Calculated properties

At the r2SCAN level, boron-doped GaAs (F-43m) with a dopant concentration of 6.9×10²⁰ atoms/cm³ (3.12% of the gallium replaced) (periodic charge-neutral doping, pristine r2SCAN lattice constants) (remark: not checked against measurements) shows a theoretical strain-induced band-gap shift (dopant lattice strain only) of 0.115 eV.